formula; symmetry; functional; remark; E_f [eV atom⁻¹]
K2CaH2Br2; P4/mmm; MS2; doubtful: it includes the strain energy of another functional's geometry; -1.26
trigonal C1 N1 Ta1 V1; P31m; DFT (PBEsol); -; -0.75
orthorhombic Ge2 Ti1 V1; Pmm2; WC; -; -0.34
tetragonal ordered HgSe0.2Te0.8; I4/mmm; DFT (PBEsol); -; -0.07